Cu15Mg8CoO32 in C2/m
functional: r2SCAN+U
cell volume per atom: 11.1 Å3/atom

Sr3Au4Al4 in I-43m, face: (1 1 0), rich: Sr
functional: r2SCAN
surface formation energy of the most stable termination of the (110) facet at the upper limit of the strontium chemical potential: 0.75 J/m2

NiAs-type VP
functional: r2SCAN
ΔHf: -0.92 eV atom⁻¹
experimental value: formation enthalpy -255.2 kJ/mol (298 K, relative to red phosphorus)

Ti4TaN4 in I4/m
functional: LDA
ΔHf: -1.90 eV atom⁻¹

Ba2SrTeO6 in R-3
functional: HSE06
calculated bandgap energy: 5.28 eV

KZnAs in P6_3/mmc, start: r²SCAN
functional: GW (G0W0@r2SCAN)
calculated bandgap energy: 1.35 eV

Ti16BN15 in Im-3m, NM calculation
functional: r2SCAN
cell volume per atom: 9.6 Å3/atom

Sb3AsTe6 in R3m
functional: r2SCAN
net magnetic moment μ: 0.00 μB per atom

PtTi3N2(10-10) surface in P6_3/mmc
functional: r2SCAN
E_vac − EF: 3.71 eV

Ag2SnTe2S in Cmc21
functional: HSE06
calculated bandgap energy: 0.57 eV

Ag2CdGeS4 in Pna2_1, Cr atom occupying a Ge lattice site
functional: the study of a defect (r2SCAN, against HSE06's band edges)
ΔEf of the defect at midgap under optimal growth conditions for its formation: 0.98 eV

CsAsBr4 in C2/m
functional: r2SCAN+rVV10
cell volume per atom: 35.2 Å3/atom

TmPd2Si in Pnma
functional: r2SCAN
cell volume per atom: 17.0 Å3/atom

ZnGe15Si16S48 in P1
functional: r2SCAN+D4
G-modulus: 13 GPa
E: 31 GPa

Bi2Mg4O9 in P3c1
functional: HSE06
net magnetic moment μ: 0.00 μB per atom

Sr6Cu3N5 in P4_2mc, Be interstitial
functional: r2SCAN
remark: with one N atom pushed out of its site
change in cell volume induced by one extra beryllium atom: 29.6 Å3

NbPdB in Cmcm
functional: r2SCAN+rVV10
ΔHf: -0.66 eV atom⁻¹

CsBiO2 in C2/c
functional: r2SCAN
calculated density: 6.32 g/cc
formation energy ΔEcp relative to the most competing phases: -16 meV atom⁻¹
atomisation energy per atom: 3.62 eV atom⁻¹

In3AlP4 in P-43m, N interstitial
functional: the study of a defect (r2SCAN, against HSE06's band edges)
ΔEf of the defect at midgap under optimal growth conditions for its formation: 3.51 eV
ΔEf of the interstitial (EF at mid-gap, μ of the pure element): 1.74 eV

PbSnTe2 in R-3m
functional: r2SCAN+rVV10
calculated density: 7.32 g/cc
formation energy ΔEcp relative to the most competing phases: 5 meV atom⁻¹
atomisation energy per atom: 3.28 eV atom⁻¹

C15 TaBe2(111) surface
functional: r2SCAN
γ_surf: 2.73 J/m2

K2(NO2)(NO3) in P1
functional: r2SCAN+rVV10
B0: 17 GPa

HgIn2S4 in Fd-3m
functional: r2SCAN+rVV10
calculated density: 5.74 g/cc
formation energy ΔEcp relative to the most competing phases: -32 meV atom⁻¹
atomisation energy per atom: 3.27 eV atom⁻¹
experimental value: density 5.79 g/cm³ (spinel, directly measured density)

Cu2SnSe2S in Cmc21
functional: PBEsol
net magnetic moment μ: 0.00 μB per atom